First-principles data

Crystal, Case, Functional, Remark, Molecular adsorption energy (negative if bound) [eV]
amorphous HfO₂ with 6.7 OH/nm², "tetrakis(dimethylamido)hafnium adsorbed on a full inhibitor layer of phenylphosphonic acid (bound by PhPO3H2 + OH* → PC6H5O3* + H* + H2O; 3.3 per nm²), cell footprint 1.19 nm²", optB88-vdW//r2SCAN+rVV10, not checked against measurements; one patch of a glass that a learned potential made, -1.29